Calculated properties

With PBEsol, we obtain for Co4AlGe3 in R3 a maximum local magnetic moment of 0.29 μB, a spontaneous magnetization of 0.12 T, an absolute spin polarisation at the Fermi level of 72 % and a lowest energy among non-FM spin configurations, referenced to FM of 4 meV per magnetic atom.

Calculations on the (001) Hf$_4$TaN$_4$ surface in I4/m with BEEF-vdW, on RPBE's structures yield an adsorption energy ΔE_H calculated with the BEEF-vdW functional of -0.39 eV.

Calculations on the (100) Sc$_6$Pt$_5$ surface in Immm with r2SCAN+rVV10 yield a vacuum work function of 3.72 eV.

With the study of a defect (r2SCAN, against HSE06's band edges), we obtain for H at an interstitial site (H$_\text{i}$) in β-FeP$_4$ in C2/c a defect formation energy at mid-gap under the most favorable growth conditions of 1.67 eV.

With r2SCANh, we obtain for FeAs2 in Pnnm a calculated band gap of 1.18 eV. When it is measured, the band gap is 0.22 eV (marcasite/loellingite type, thermal gap, from slope Eg/2kT, intrinsic above 170 K, resistivity vs temperature).

With RPBE, we obtain for the DyFe2SiC (1 1 2) surface in Cmcm a H adsorption energy (RPBE) of -0.88 eV.

With G0W0@r2SCAN (with r2SCAN's spin-orbit coupling added), we obtain for ordered MgSe$_{0.8}$S$_{0.2}$ in Immm a calculated E$_g$^dir (G0W0+SOC) of 3.63 eV and a calculated minimum direct gap minus fundamental gap from G0W0 with spin-orbit coupling of 0.06 eV.

With r²SCAN, we obtain for the (22-1) CaCuGe$_2$O$_6$ surface in C2/c a surface formation energy of 0.94 J/m2.

Calculations on the (110) L12 Ni$_3$Pt surface in Pm-3m with r²SCAN yield a surface formation energy of 2.26 J/m2.

Calculations on Pd$_{12}$SnBi$_3$ in P4/mmm with r²SCAN yield a magnetization M of 0.00 Bohr magnetons per atom.

Calculations on LaPt$_2$B in P6$_2$22 with r²SCAN yield a formation enthalpy of -1.00 eV atom⁻¹.

Calculations on LaIr$_2$P in P6$_2$22 with r²SCAN yield a volume per atom of 18.8 Å3/atom.

With HSE06+TS (on r2SCAN+rVV10's structures), we obtain for Pb$_2$HgO$_2$I$_2$ in C2/m (scheme: MBD-FI, parts: layers) a HSE06+TS exfoliation energy of 21.2 meV Å⁻².

With HSE06, we obtain for CuC$_6$O$_2$NH$_4$ in P2$_1$/c a calculated band gap of 2.53 eV.

Calculations on the (121) SrAu$_3$In$_3$ surface in Pmmn with r²SCAN yield a surface formation energy of 0.68 J/m2.

With r²SCAN, we obtain for the (116) chalcopyrite ZnSnSb$_2$ surface a surface formation energy of 0.56 J/m2.

With r²SCAN, we obtain for ScMnGe in Pnma a volume per atom of 17.4 Å3/atom.

Calculations on the (110) CaTi$_3$N$_4$ surface in Pm-3m with r2SCAN+rVV10 yield a surface formation energy of 1.13 J/m2.

With r2SCAN+rVV10, we obtain for Cu3AsSe4 in I-42m a crystal density of 5.72 g/cm³, an energy above the lowest-energy combination of other phases of -6 meV atom⁻¹, a cohesive energy (E$_{coh}$) of 3.46 eV atom⁻¹ and a D(E$_F$) of 0.23 per eV per atom. Experimentally, it has a density of 5.61 g/cm³.

With r2SCAN+rVV10, we obtain for Cd$_7$P$_{10}$ in Fdd2 a formation enthalpy of -0.15 eV atom⁻¹.

With r²SCAN, we obtain for ordered ZnGeSb$_{0.5}$P$_{1.5}$ in C2 a magnetization M of 0.00 Bohr magnetons per atom.

Calculations on the (100) Y$_5$Si$_2$Sb$_2$ surface in Cmce with r²SCAN yield a vacuum work function of 4.14 eV.

With PBEsol, we obtain for C15 HfCr$_2$ a formation enthalpy of -0.10 eV atom⁻¹.

With RPA, on RPBE's structures, we obtain for the (110) surface of Mn2VGe in Fm-3m (sites: 1) (remark: relaxed again to a volume 12% smaller than its try's) a H adsorption energy (RPA) of -0.83 eV.